formula & symmetry & system & method & E$_{vac}$ − E$_F$ [eV] \\
\hline
AsTe & Fm$\bar{3}$m & (110) surface, outermost layer half a plane of AsTe, subsurface AsTe & r2SCAN+rVV10 & 4.45 \\
Hg$_2$SnSiP$_4$ & I$\bar{4}$ & (101) surface, outermost layer half a plane of P, subsurface Hg & r²SCAN & 5.06 \\
ThCr2Si2-type PrNi$_2$As$_2$ & - & (001) surface, outermost layer As, subsurface 2 Ni & r²SCAN & 4.87 \\
Ca$_2$ZnSi$_3$ & Fmmm & (010) surface, outermost layer ZnSi$_3$, subsurface 2 Ca & r²SCAN & 4.84 \\
SrPdAgGe2 & I-4m2 & (101) surface, ending in Ag over Ge & r²SCAN & 4.63 \\
SrAgBi & P63/mmc & (10-10) surface, ending in half a plane of Sr over AgBi & r2SCAN+rVV10 & 2.24 \\
Mg$_4$Ag$_3$ & I4/mmm & (101) surface, outermost layer Mg, subsurface Mg, Mg and Mg & r²SCAN & 3.50 \\
Y$_5$ScMg$_4$ & P4/mmm & (001) surface, outermost layer Mg, subsurface Y, Mg, Y, Mg and Y & r²SCAN & 3.49 \\